Task: estimate the GGA-PBEsol result for Sb on the S site (site 2 of 4) in MgZn4S4Se (Cm, no. 8) (1 in 12) (remark: doubtful: the moment doesn't fit the electron count, so bands are partly filled on this k-mesh).
Answer: total spin moment ms of the cell 0.751 μB and largest local spin magnetic moment μ_spin 0.167 μB